Si0.5Ge0.5(100), with OH on each dimer's Si and H on its Ge, on alternate sides of the row, etch step (*Ge)(*GeH)(*Si)Si(OH) + H2O(g) + H2O(g) → (*Ge)(*Si)Si(OH)2 + *GeH2 + H2O(g) (H2O breaking the Si-Ge dimer bond, with a second H2O as the proton's relay), at the Si that starts bonded to O at 1.66, Si at 2.36, Ge at 2.40 and Ge at 2.46 Å, whose 2.46 Å bond breaks, 1.22 nm² cell; transition-state theory on r2SCAN+rVV10 (remark: this method missed its lab check on barriers; a higher saddle may lie on the way; one random arrangement of the alloy); log₁₀[k(25 °C)/s⁻¹] for reaction from the adsorbed complex: -5.3; log₁₀[k(250 °C)/s⁻¹] for reaction from the adsorbed complex: 1.5; log₁₀[k(600 °C)/s⁻¹] for reaction from the adsorbed complex: 5.0
InSb (space group F-43m, cubic), Fe_In at the ISF on the (111) plane, charge 0; DFT (r2SCAN) (remark: not checked against measurements); segregation energy at the site closest to the fault plane (negative = bound): -0.015 eV; change in fault energy per 1% of sites, estimated for a dilute random solid solution: -0.5 mJ/m²
first transition state in the aqueous oxidation of the Si-H bond of Si(OSiH3)3-H (a cluster model of silicon's native oxide) by ClO⁻, 3 further explicit waters, etchant at 1 mol/L, multistep oxidation; at this point: Si-O forms; B3LYP-D4/C-PCM; Si-H bond distance (bond to the leaving group): 1.460 Å; absolute value of the imaginary frequency: 50 cm⁻¹; r(Si–O, forming): 2.429 Å; angle of the bond being formed to the leaving-group bond: 75 °
hexagonal WS$_{2}$ (2H, P63/mmc) with 6.25% N occupancy of the S site (2.3×10²¹ N atoms/cm³), bulk layered crystal, periodic array of neutral dopants, at the undoped r2SCAN+rVV10 lattice; r2SCAN+rVV10 (remark: not checked against measurements); average linear lattice expansion if the cell were free to relax: -0.389 %; eigenstrain along the c axis: -0.407 %; eigenstrain perpendicular to the c axis: -0.380 %; doping-induced linear strain coefficient β (ε = βN): -1.69 Å³; computed lattice-strain component of ΔE$_{g}$ upon doping: -0.016 eV
initially clean anatase TiO$_{2}$(101) after adsorption of 1.7 HCl/nm², 1.16 nm² cell; r2SCAN+rVV10 (remark: from a provisional projection); average ICOHP of the H-O bonds for added H coordinated to 1 O: -9.22 eV; ICOBI-derived mean bond order of H–O bonds formed by added H having 1 O in the first coordination shell: 0.76
4H-SiC, silicon–carbon divacancy (VSi–VC), on the hexagonal site of Si and the quasi-cubic site of C, net spin 1 μB at charge +1 and 2 μB at charge 0; hybrid DFT (HSE06) (remark: the spin is unsure; may be a broken-symmetry spin state); ε(+1/0) − E$_{v}$: 1.04 eV; E$_{c}$ − ε(+1/0): 2.11 eV
zinc-blende GaP (space group F-43m, cubic), substitutional chlorine impurity at the phosphorus site (ClP), charge +2, no free-carrier scattering, 1e20 defects/cm³; HSE06 (partly with r2SCAN force constants) + T-matrix and Boltzmann transport (remark: the same calculation in r2SCAN missed its lab check on dopants that give free carriers; the defect's scattering is probably a little low); average phonon-defect scattering rate at 0.5 THz due to force-constant changes only: 0.032 ns⁻¹; average phonon-defect scattering rate at 1 THz due to force-constant changes only: 0.67 ns⁻¹; average phonon-defect scattering rate at 1.5 THz due to force-constant changes only: 6.4 ns⁻¹; average phonon-defect scattering rate at 2 THz due to force-constant changes only: 91 ns⁻¹; average phonon-defect scattering rate at 3 THz due to force-constant changes only: 41 ns⁻¹
clean Cu(111), reaction HfCp(NMe2)3 → C11H22HfN3* + H* (by C-H scission; HfCp(NMe2)3 = (cyclopentadienyl)tris(dimethylamido)hafnium) at a full inhibitor layer of iodoethane (bound by EtI → C2H5* + I*; 2.7 per nm²), 1.48 nm² cell, gas at 10 Pa; transition-state theory on rev-vdW-DF2//r2SCAN+rVV10 (remark: not checked against measurements; an unconfirmed saddle; the inhibitors move aside, over an unknown barrier; with estimated vibrations); activation energy of the reaction from the adsorbed state, from the local Arrhenius slope at 250 °C: 0.73 eV; common logarithm of the forward reaction rate coefficient (per second, from the adsorbed state) at 250 °C: 5.7; log10 of the reaction probability per surface collision at 250 °C: -7.8
(101) surface of α-cristobalite SiO$_{2}$ with a single-silanol density of 4.9 nm⁻², N atom (in C12H33N4Ti; bonded to H, 2 C and Ti) of reacted Ti(NEtMe)4 (turned into C12H33N4Ti (with H from the slab, on O)), coverage 0.61 per nm²; PBEsol ΔSCF on r2SCAN+rVV10 geometries (remark: its lab check passed, but had no case like this; other products may be lower); N 1s BE (vs. E$_{vac}$ of the adsorbate-free surface, one-point calibration to experiment): 405.16 eV
the aqueous cleavage of the Si-Si bond of Si(SiH3)2(OH)-SiH3 (a cluster model of silicon) by HO2⁻ (keeping its O-O bond), 3 further explicit waters, etchant at 1 mol/L, associative path; r2SCAN-D4/SMD//B3LYP-D4 (remark: this method missed its lab check); ΔG(separated reactants → product complex) at 25 °C: -81.8 kJ/mol
elementary step Al(N(CH$_{3}$)$_{2}$)F$_{2}$* ⟶ AlF$_{2}$* + N(CH$_{3}$)$_{2}$* on Al/Ni-terminated NiAl(110); harmonic transition-state theory on rev-vdW-DF2 (remark: this method missed its lab check on barriers); decadic logarithm of the forward rate coefficient in s⁻¹ at 200 °C: 3.6; decadic logarithm of the forward rate coefficient in s⁻¹ at 300 °C: 5.4; decadic logarithm of the forward rate coefficient in s⁻¹ at 400 °C: 6.6; base-10 logarithm of the per-site reverse rate constant in s⁻¹ at 300 °C and unit coverages: 11.6; log10 of the reactive sticking probability at 300 °C: 0.0
oxidation of the In–As bond in InAs (modeled as the cluster In(OH)$_{2}$(H$_{2}$O)-AsH$_{2}$) by H$_{2}$O$_{2}$ together with H$_{3}$O⁺ in water, 3 further explicit waters, etchant at 1 mol/L, its parts already together, multistep oxidation; ωB97M-V/SMD//B3LYP-D4 (remark: this method missed its lab check; includes the metal's uptake of water; the metal may hold too few waters); reactant complex (RC) electronic energy relative to infinitely separated reactants: -130.5 kJ/mol; electronic energy of the first intermediate relative to the separated reactants (with the bond whole and no new group other than water on the metal after the oxidant has split): -372.6 kJ/mol; TS2 electronic energy (2 × H transfer, vs. free reactants): -355.4 kJ/mol; electronic energy of the second intermediate relative to the separated reactants (with the bond whole and no new group other than water on the metal after the oxidant has split): -389.0 kJ/mol; electronic energy at the third saddle point (forming In···O bond) with the separated reactants taken as zero: -372.3 kJ/mol; electronic energy of the third intermediate relative to the separated reactants (with the bond whole and a new group other than water on the metal after the oxidant has split): -388.7 kJ/mol
SrMg (space group Pm-3m, cubic), r2SCAN structure; DFT-PBEsol; average Fermi velocity: 5.82 ×10⁵ m/s
reactant complex of the gas-phase abstraction Ru(CH2CHCHCH2)(PhEt) + Cl → Ru(cyclo[C(CHCH3)CHCHCHCHCH])(CH2CHCHCH2) + HCl, doublet; PhEt: ethylbenzene; ωB97M-V//ωB97X-D3(BJ) (remark: not checked against measurements); 298 K enthalpy referenced to the isolated reactants: -171.9 kJ/mol
AlN:Sc (25 cat%), layered hexagonal structure with the layers fixed flat, clamped to the wurtzite phase's (0001) plane at -3% biaxial strain, one quasi-random Al36Sc12N48 cell; DFT (LDA) (remark: not checked against measurements); film energy relative to the wurtzite-type film: 488.5 meV per formula unit
reaction Ta(N(CH3)2)3* → Ta(N(CH3)2)2* + N(CH3)2* on N-terminated ε-TaN(10-11); RPBE//rev-vdW-DF2 (remark: this method puts whole depositions too far uphill); reaction energy at infinite separation of the adsorbed species: -0.69 eV
a-InGaZnO$_{4}$ cooled at a rate of 3 × 10¹² K/s, Ga atom (neighbours O at 1.84, 1.84, 1.86 and 1.90 Å; nearest metal Zn at 3.08 Å; 3.13 Å from the defect) at an O vacancy (charge +2; the missing O was bonded to 1 Ga and 2 Zn; nearest metals Ga at 2.0 Å, Zn at 2.1 Å, Zn at 2.7 Å, Ga at 3.1 Å and Ga at 3.1 Å); LAK on r2SCAN geometries (remark: such values missed their lab check; a learned potential made the glass; the structure isn't a minimum in HSE06; includes a lasting rearrangement of the glass; the sign means little, as η is near 1); quadrupole interaction constant C_Q of the ⁷¹Ga nucleus: -10.5 MHz; quadrupolar asymmetry: 0.94
(111) face of Si with one Si–H bond per top-layer atom, ordered monolayer of the alkyne C20H38 (Si-H* + R-C≡CH → Si-CH=CHR*, R = octadecyl), 3.91 molecules per nm², 2 per cell; rev-vdW-DF2 (remark: this kind of calculation missed its lab check; such changes were mostly too negative); Φ$_{coated}$ − Φ$_{uncoated}$ (step in E$_{vac}$ at zero band bending): -0.98 eV
isolated neutral K–Au atom pair, lowest electronic state found, relative to the separate atoms; scalar-relativistic LDA (remark: not checked against measurements); E$_{int}$ at R = 2.2 Å: -2.113 eV; E$_{int}$ at R = 2.4 Å: -2.846 eV
gaseous PH2, name: phosphorus dihydride; binary-encounter-Bethe (BEB) theory on Hartree-Fock orbitals with an ωB97M-V threshold (remark: not checked against measurements); rate coefficient for ionization by electron impact (Maxwell–Boltzmann distribution, k_BT_e = 2 eV): 1.8e-16 m³/s; rate coefficient for ionization by electron impact (Maxwell–Boltzmann distribution, k_BT_e = 3 eV): 1.4e-15 m³/s; rate coefficient for ionization by electron impact (Maxwell–Boltzmann distribution, k_BT_e = 5 eV): 8.4e-15 m³/s; rate coefficient for ionization by electron impact (Maxwell–Boltzmann distribution, k_BT_e = 10 eV): 3.9e-14 m³/s
TiSi2 (space group Cmcm), randomly placed Si atoms on Ti sites, 12.1 per 100 lattice sites, or 36% of the Ti sites; DFT-PBEsol (remark: the lattice partly rebuilt itself on relaxing; not fully relaxed); typical d$_{NN}$(Ti–Ti): 3.36 Å; typical distance d(Ti–Si) to the closest Si atom: 2.55 Å; typical d$_{NN}$(Si–Si): 2.41 Å
InGaZnO$_{4}$:Zr (R3m, 11.1% substitution on the Ga site, [Zr] = 1.4×10²¹ cm⁻³), crystal with Ga and Zn in separate layers, periodic array of neutral dopants, at the undoped r2SCAN lattice, no spin-orbit coupling; HSE06 on r2SCAN geometries (remark: not checked against measurements); Fermi level relative to the conduction band minimum: 1.321 eV
TiPt$_{8}$ (space group I4/mmm, tetragonal); DFT (r2SCAN) (remark: not checked against measurements); fraction of the Fermi surface area on open sheets: 52 %; fraction of the total Fermi surface area in closed electron pockets: 31 %; relative Fermi surface area of closed hole-like pockets: 17 %
an isolated pair of neutral S and Sn atoms, lowest electronic state found, relative to the separate atoms; scalar-relativistic r2SCAN (remark: not checked against measurements); E$_{int}$ at R = 0.6 Å: 865.4 eV; E$_{int}$ at R = 0.7 Å: 519.8 eV; E$_{int}$ at R = 0.8 Å: 312.7 eV; E$_{int}$ at R = 0.9 Å: 194.1 eV; E$_{int}$ at R = 1 Å: 124.8 eV; E$_{int}$ at R = 1.1 Å: 82.07 eV
Ce-alloyed polar Pca2₁ Hf$_{0.25}$Zr$_{0.75}$O$_{2}$ with Ce on 6.25% of cation sites, stress-free, one quasi-random Zr23Hf7Ce2O64 cell; r2SCAN+rVV10; mean Ce charge state from Bader partitioning, positive for electron loss: 2.41 e; mean Zr charge state from Bader partitioning, positive for electron loss: 2.69 e; mean Hf charge state from Bader partitioning, positive for electron loss: 2.73 e; mean O charge state from Bader partitioning, positive for electron loss: -1.34 e
amorphous Al2O3 with 7.2 OH per nm², reaction O-H* + MoCl5 → O-MoCl4* + HCl at a full inhibitor layer of hexafluoroacetylacetone (enol) (bound by Hhfac + OH* → C5HO2F6* + H2O; 2.7 per nm²), 1.11 nm² cell; r2SCAN+rVV10 (remark: one patch of a glass that a learned potential made; the slab has a lower form); Bader charge of the reacting O atom at the transition state: -1.26 e; Bader charge of the reacting H atom at the transition state: 0.49 e; Bader charge of the reacting Mo atom at the transition state: 2.21 e; Bader charge of the reacting Cl atom at the transition state: -0.47 e
wurtzite AlN with Zn on 8.33% of the cation sites and Zr on 8.33% of the cation sites, (0001) film at +1% biaxial strain, one quasi-random Al40Zn4Zr4N48 cell; DFT (r2SCAN) (remark: not checked against measurements); static dielectric constant perpendicular to c at fixed strain: 9.04; static dielectric constant along c at fixed strain: 12.06
free-standing (101) slab of polar orthorhombic (Pca21) ZrO$_{2}$ with 6 cation layers, polar axis c, 1×2 cell, with 1 × (O²⁻ added on the positive face and O²⁻ taken off on the negative face) per 74 Å² cell; r2SCAN+rVV10 (remark: not checked against measurements); percentage change from bulk in the separation of cation layers 1 and 2 (labelled from the positively polarised face): -20.0 %; percentage change from bulk in the separation of cation layers 2 and 3 (labelled from the positively polarised face): 7.3 %; percentage change from bulk in the separation of cation layers 3 and 4 (labelled from the positively polarised face): -2.2 %; percentage change from bulk in the separation of cation layers 4 and 5 (labelled from the positively polarised face): 3.2 %; percentage change from bulk in the separation of cation layers 5 and 6 (labelled from the positively polarised face): -8.1 %
zinc blende ZnO with Mg on 25% of the cation sites, stress-free, one quasi-random Zn36Mg12O48 cell; HSE06 on r2SCAN+rVV10 geometries (remark: this method missed its lab check); computed VBM–CBM gap (counting any defect levels): 3.0 eV
hydroxylated monoclinic HfO$_{2}$(-111) surface (2.3 terminal OH/nm², 2.3 bridging OH/nm²), surface Hf atom (bonded to 6 O, and to O of the adsorbate; 1.8 Å below the adsorbate-free surface's top heavy atom; one of 2 alike) beside reacted BuPO3H2 (split into C4H10O3P (on Hf) and H (on O)), coverage 0.76 per nm²; r2SCAN on r2SCAN+rVV10 geometries (remark: other products may be lower); ground-state q$_{Bader}$(Hf): 2.69 e; atoms-in-molecules (AIM) charge on Hf with the core vacancy present and its charge counted: 2.83 e
gas-phase reaction MoO2Br2 + SiCl(OSiH3)3 → MoO2BrCl + SiBr(OSiH3)3, second reactant: a molecular model of a chloride; surface modeled: silica; ωB97M-V//ωB97X-D3(BJ); κ$_{Eck}$ at 100 °C for the highest-lying TS: 1; κ$_{Eck}$ at 200 °C for the highest-lying TS: 1; κ$_{Eck}$ at 300 °C for the highest-lying TS: 1; κ$_{Eck}$ at 400 °C for the highest-lying TS: 1
surface reaction Al(N(CH$_{3}$)$_{2}$)3Cl(ads) → Al(N(CH$_{3}$)$_{2}$)3(ads) + Cl(ads) on Al$_{3}$Ti(110) with Al termination; rev-vdW-DF2 (remark: this method missed its lab check); barrier height from the adsorbed reactant to the transition state: 0.83 eV